Computed values

Within r2SCAN+rVV10, MeNH2 adsorbed on Si0.5Ge0.5(100)-(2×1), with one H on each dimer atom (coverage 0.82 per nm², intact) (remark: one random arrangement of the alloy) is found to have a net Bader charge of the adsorbate of 0.00 e and a vacuum level shift upon adsorption of -0.24 eV.
a single Ru adatom on one layer of pseudomorphic Ru on Rh(111) was studied in r2SCAN+rVV10 (remark: not checked against measurements; the program warned about an electronic state; functionals disagree on its spin; the slab's magnetism may be an artefact; the added element's arrangement is assumed), where its adatom migration barrier for hopping in the most favorable direction equals 0.414 eV.